Calculated properties

formula, case, theory, remark, "reaction energy with the products still adsorbed, referenced to the separated reactants [eV]"
amorphous HfO2 with 6.7 OH per nm², "reaction Si3H8 → SiH(SiH3)2* + H*, 1.19 nm² cell", ωB97M-V//r²SCAN+rVV10, not checked against measurements; one patch of a glass that a learned potential made, 0.29